Simulation summary

r2SCAN predicts that Y4PS3 (I4/mmm) has an interband ε2 (0.5 eV) of 46, an interband ε2 (0.75 eV) of 9.0, an interband ε2 (1 eV) of 3.2, an interband ε2 (1.25 eV) of 1.6, an interband ε2 (1.5 eV) of 1.1 and an interband ε2 (2 eV) of 0.84.

r2SCAN gives WGe₂ (Pnma) an interband ε2 (0.5 eV) of 10, an interband ε2 (0.75 eV) of 7.6, an interband ε2 (1 eV) of 8.3, an interband ε2 (1.25 eV) of 8.4, an interband ε2 (1.5 eV) of 8.9 and an interband ε2 (2 eV) of 11.

r2SCAN predicts that TiCoIrPt (Pmmm) has an interband ε2 (3 eV) of 34 and an interband ε2 (5 eV) of 7.7.

r2SCAN gives Ni₂YbSi₂ (I4/mmm) an interband ε2 (3 eV) of 8.2 and an interband ε2 (5 eV) of 7.3.

r2SCAN gives Ga₂PtRuLa (P4/nmm) an interband ε2 (3 eV) of 11 and an interband ε2 (5 eV) of 7.5.

r2SCAN gives Ni₅TiSb (P4/mmm) an interband ε2 (3 eV) of 16 and an interband ε2 (5 eV) of 7.9.

r2SCAN predicts that Al₂InRh₅Y₂ (P4/mbm) has an interband ε2 (0.5 eV) of 38, an interband ε2 (0.75 eV) of 25, an interband ε2 (1 eV) of 33, an interband ε2 (1.25 eV) of 31, an interband ε2 (1.5 eV) of 28 and an interband ε2 (2 eV) of 18.

r2SCAN gives AuNb₄B₂S (P6̄m2) an interband ε2 (0.5 eV) of 39, an interband ε2 (0.75 eV) of 37, an interband ε2 (1 eV) of 32, an interband ε2 (1.25 eV) of 31, an interband ε2 (1.5 eV) of 37 and an interband ε2 (2 eV) of 14.

r2SCAN gives Au₁₇Sr₂ (R3̄m) an interband ε2 (3 eV) of 9.0 and an interband ε2 (5 eV) of 4.9.

r2SCAN predicts that GaCu₃Sc₂ (R3̄m) has an interband ε2 (3 eV) of 9.2 and an interband ε2 (5 eV) of 9.7.

r2SCAN+rVV10 gives Ni3PtTe8 (C2/m) an interband ε2 (0.5 eV) of 65, an interband ε2 (0.75 eV) of 49, an interband ε2 (1 eV) of 40, an interband ε2 (1.25 eV) of 35, an interband ε2 (1.5 eV) of 32 and an interband ε2 (2 eV) of 23.

r2SCAN predicts that In₂Pd₈La (C2/m) has an interband ε2 (0.5 eV) of 79, an interband ε2 (0.75 eV) of 51, an interband ε2 (1 eV) of 36, an interband ε2 (1.25 eV) of 27, an interband ε2 (1.5 eV) of 21 and an interband ε2 (2 eV) of 18.